DFT results

Compound	System	Functional	Remark	Transition-state energy (relative to the separated reactants) [eV]	Activation barrier (from the adsorbed state) [eV]
amorphous Al2O3 surface with an OH density of 7.2 nm⁻²	reaction [C4H10O3P]* + Mo(cht)(CO)3 → [C4H10O3P]Mo(cht)(CO)2* + CO (Mo(cht)(CO)3 = tricarbonyl(cycloheptatriene)molybdenum) at a full inhibitor layer of butylphosphonic acid (bound by BuPO3H2 + OH* → PC4H10O3* + H2O; 5.4 per nm²), less one molecule per cell,, A = 1.11 nm² per cell	HSE06-D3(BJ)//r2SCAN+rVV10	not checked against measurements; an unconfirmed saddle; one patch of a glass that a learned potential made; the reference layer relaxed to a lower form; the slab has a lower form	1.52	2.27
amorphous SiO2 surface with an OH density of 4.1 nm⁻²	reaction [C6H4N3]* + Ru(tmm)(CO)3 → [C6H4N3]Ru(tmm)(CO)2* + CO (Ru(tmm)(CO)3 = tricarbonyl(trimethylenemethane)ruthenium) at a full inhibitor layer of benzotriazole (bound by benzotriazole + OH* → C6H4N3* + H2O; 2.1 per nm²), less one molecule per cell,, A = 1.45 nm² per cell	rev-vdW-DF2//r2SCAN+rVV10	not checked against measurements; a lower path may exist; an unconfirmed saddle; one patch of a glass that a learned potential made; the reference layer relaxed to a lower form; the slab has a lower form	1.43	2.09